Computed values

C24H31BN9Tl (space group R3m)
functional: HSE06
calculated energy band gap: 5.30 eV